Calculations on ordered PbSn4Se0.5S0.5Te4 in Cmmm, orthorhombic with r2SCAN yield a ΔH_mix relative to PbSn4SeTe4 (I4/mmm) and PbSn4STe4 (I4/mmm) of 0.096 meV/atom.